Calculated properties

Calculations on V3In [P63/mmc] with PBE yield a volume of 15.8 Å³ per atom.
With r2SCAN, we obtain for ZrRh6Si3P [P-6m2] a density of 8.88 g/cm³, an energy above competing phases of 36 meV/atom, a cohesive energy of 6.02 eV/atom and a states at Fermi level of 0.40 per eV per atom.
Calculations on Nb2CS MAX phase with r²SCAN+rVV10 yield a density of 6.96 g/cm³, an energy above competing phases of 1 meV/atom, a cohesive energy of 7.06 eV/atom and a states at Fermi level of 0.42 per eV per atom.
With r²SCAN+rVV10, we obtain for KZnAlAs2 [P3m1] a net magnetic moment of 0.00 μB per atom.